[r2SCAN-D4//ωB97X-D3(BJ)] gas-phase dissociative ionization e⁻ + Ru(allyl)2(CO)2 → Ru(allyl)(CO)2 + allyl⁺ + 2 e⁻ (remark: not checked against measurements): thermochemical threshold energy at 0 K = 10.52 eV